{"compound": "Ba3Ta4O12", "space_group": "No. 229", "system": "Bi_Ta, site fraction 1/8", "method": "PBEsol", "density of states within about 0.4 eV of the Fermi level [states/eV per atom]": 0.090}
{"compound": "La3Rh7Au2", "space_group": "C2/m", "system": "neutral Rh vacancy (7-fold site), 36-atom cell", "method": "r²SCAN+D3(BJ)", "density of states within about 0.4 eV of the Fermi level [states/eV per atom]": 0.671}
{"compound": "Sr2Ca6Ir", "space_group": "No. 225", "system": "Cu_Ir, site fraction 1/4", "method": "PBEsol", "density of states within about 0.4 eV of the Fermi level [states/eV per atom]": 0.926}
{"compound": "ordered Ta0.6Nb0.4", "space_group": "No. 139", "system": "Nb_Ta^{0} (next to 8 Nb), supercell size: 25 atoms", "method": "HSE06", "density of states within about 0.4 eV of the Fermi level [states/eV per atom]": 1.135}
{"compound": "Pt4NiCu11", "space_group": "No. 69", "method": "BEEF-vdW", "density of states within about 0.4 eV of the Fermi level [states/eV per atom]": 0.624}
{"compound": "α-MoB2", "space_group": "P6/mmm", "system": "N substituting for B, 6.25% N", "method": "r²SCAN", "density of states within about 0.4 eV of the Fermi level [states/eV per atom]": 0.351}
{"compound": "Ru2Si", "space_group": "No. 62", "method": "r²SCAN+rVV10", "density of states within about 0.4 eV of the Fermi level [states/eV per atom]": 0.732}
{"compound": "Nb4InC2P", "space_group": "No. 187", "system": "Cl_P, site fraction 1/4", "method": "PBEsol", "density of states within about 0.4 eV of the Fermi level [states/eV per atom]": 0.413}
{"compound": "Nb6C3N", "space_group": "No. 146", "system": "B_C (site 1 of 3), site fraction 1/12", "method": "MS-B86bl", "density of states within about 0.4 eV of the Fermi level [states/eV per atom]": 0.436}
{"compound": "MnFeCo2Ni4", "space_group": "No. 115", "system": "Au_Ni (next to 4 Co, 2 Fe, 2 Mn and 4 Ni), site fraction 1/16", "method": "MS-B86bl", "density of states within about 0.4 eV of the Fermi level [states/eV per atom]": 0.715, "spin polarisation near the Fermi level [%]": -34.19, "net spin moment of the cell [μB]": 48.3, "largest spin moment on one atom [μB]": 3.507}
{"compound": "HfZr5TiN7", "space_group": "No. 8", "system": "O_N (site 6 of 7), site fraction 1/21", "method": "r²SCAN", "density of states within about 0.4 eV of the Fermi level [states/eV per atom]": 0.341}
{"compound": "AgCu4Bi", "space_group": "F-43m", "system": "Ni substituting for Cu, 1 in 16", "method": "r²SCAN+rVV10", "density of states within about 0.4 eV of the Fermi level [states/eV per atom]": 0.320}
{"compound": "Zr2TiGa2", "space_group": "No. 12", "system": "Ta_Ti, site fraction 1/7", "method": "N12", "density of states within about 0.4 eV of the Fermi level [states/eV per atom]": 0.965}
{"compound": "5H-CaAlSi", "space_group": "No. 187", "method": "r²SCAN", "density of states within about 0.4 eV of the Fermi level [states/eV per atom]": 0.320}
{"compound": "Zr6RuTeSe", "space_group": "No. 174", "method": "r²SCAN", "density of states within about 0.4 eV of the Fermi level [states/eV per atom]": 0.737, "shear modulus (Hill average) [GPa]": 59.18, "Young's modulus (Hill average) [GPa]": 153.1, "energy of mixing from Zr6RuTe2 and Zr6RuSe2 in the P-62m structure [meV/atom]": -0.255, "Poisson's ratio (Hill average)": 0.293, "longitudinal speed of sound in a polycrystal [km/s]": 5.164}
{"compound": "Au2AgIn2Sn", "space_group": "P-4m2", "method": "optB88-vdW", "density of states within about 0.4 eV of the Fermi level [states/eV per atom]": 0.353}